Simulation summary

Formula & Space group & System & Theory & Result & experiment \\
\hline
InGaAl2O6 & P-3m1 & (10-10) surface, 11.0 Å film & HSE06@PBE & theoretical band gap 3.28 eV & - \\
intermetallic AgNiAl & I4mm & cobalt-for-nickel substitution, 1 in 9 & SevenNet-l3i5 (machine-learned potential) & substitution energy 0.44 eV & - \\
Sc$_2$CSe & R$\bar{3}$m & (11$\bar{2}$0) face, 3.5 Å film & PBE & electron affinity 2.68 eV & - \\
indium phosphide & - & thin film exposing the (10$\bar{1}$0) face, about 10 Å thick, with Sb for the outermost P & PBEsol & work function 4.81 eV & - \\
indium gallium arsenide (In$_2$GaAs$_3$) & I$\bar{4}$m2 & - & PBEsol & volume 26.3 Å³/atom & - \\
layered hexagonal aluminum nitride & P6$_3$/mmc & (10$\bar{1}$0) face, 5.7 Å film & revPBE+D3 & ionization potential 4.95 eV & AlN (P63mc): ionisation energy 9.5 eV (air-exposed epitaxial film, unchanged after sputter and anneal, synchrotron ARUPS) \\
intermetallic FePt$_2$Ni$_3$ & P4/mmm & - & PET-OMat-S (machine-learned potential) & elastic constant C44 104.8 GPa; Poisson's ratio (Hill average) 0.336 & - \\
gold & - & thin film exposing the (111) face, about 9 Å thick, with Fe for the outermost Au & PBEsol & magnetic moment 0.76 μB/atom & - \\
intermetallic Be$_3$Mn & Pm$\bar{3}$m & (111) face, 11.2 Å film & MACE-MPA-0 (machine-learned potential) & surface energy 2.24 J/m2 & - \\
GaAl5 & C2/m & (100) surface, 6.0 Å film & PBEsol & work function 4.46 eV & - \\
hafnium tin selenide (HfSn$_3$Se$_8$) & - & 2D sheet & PBE & ionization potential 5.96 eV & - \\
SnSiO4 & C2221 & - & PBE0@PBE & theoretical band gap 5.66 eV & - \\